Cs2Li2USe4 [C2/m] was studied in r2SCAN+rVV10, where its shortest Li–Se bond length equals 2.54 Å, its shortest U–Se bond length equals 2.82 Å and its shortest Cs–Se bond length equals 3.64 Å.
Within r2SCAN+rVV10, La4SiAs2Se [P2/m] is found to have a shortest La–As bond length of 3.05 Å, a shortest La–Si bond length of 3.07 Å and a shortest La–Se bond length of 3.11 Å.
Within r2SCAN+U, CoNb2(P2O7)3 [P21/c] is found to have a shortest P–O bond length of 1.47 Å, a shortest Nb–O bond length of 1.95 Å and a shortest Co–O bond length of 2.05 Å.
Within r2SCAN+U, La3CeCu2O8 [P4mm] is found to have a shortest Cu–O bond length of 1.99 Å, a shortest Ce–O bond length of 2.32 Å and a shortest La–O bond length of 2.36 Å.
Within r2SCAN, Mg4RhPd2 [Cmmm] is found to have a shortest Mg–Pd bond length of 2.65 Å and a shortest Mg–Rh bond length of 2.70 Å.
Within r2SCAN, La2Ni4CuGe3 [P-4m2] is found to have a shortest Ni–Ge bond length of 2.40 Å, a shortest Ni–Cu bond length of 2.41 Å and a shortest La–Cu bond length of 3.16 Å.
Within r2SCAN, TlBeCrS3 [Cmcm] is found to have a shortest Be–S bond length of 2.07 Å, a shortest Cr–S bond length of 2.43 Å and a shortest Tl–S bond length of 3.26 Å.
Within r2SCAN, Ba6Ga2Sb [Immm] is found to have a dNN(Ga–Ga) of 2.60 Å, a shortest Ba–Ga bond length of 3.32 Å and a shortest Ba–Sb bond length of 3.58 Å.
Within r2SCAN, CsDy2CuS4 [Cmcm] is found to have a shortest Cu–S bond length of 2.33 Å, a shortest Dy–S bond length of 2.70 Å and a shortest Cs–S bond length of 3.32 Å.
Within r2SCAN, CsAgAlF6 [Pnma] is found to have a shortest Al–F bond length of 1.80 Å, a shortest Ag–F bond length of 2.05 Å and a shortest Cs–F bond length of 3.05 Å.
Fr2KInF6 [Fm-3m] was studied in r2SCAN, where its shortest In–F bond length equals 2.09 Å, its shortest K–F bond length equals 2.58 Å and its shortest Fr–F bond length equals 3.31 Å.
Within r2SCAN, YHfNi2P2 [P63/mmc] is found to have a shortest Ni–P bond length of 2.18 Å, a shortest Hf–Ni bond length of 2.77 Å and a shortest Y–P bond length of 2.95 Å.